Simulation summary

Calculations on the (110) surface of cubic CrCo$_{2}$Al (space group Fm-3m) (film thickness 8.0 Å) with WC (remark: doubtful) yield a magnetization M of 0.4 μB/atom.

Calculations on the (11-20) surface of trigonal In$_{2}$AlP$_{2}$As (space group P3m1) (film thickness 8.2 Å) with LDA (remark: doubtful: it includes the strain energy of another functional's geometry) yield an E$_{surf}$ of 0.7 J/m2.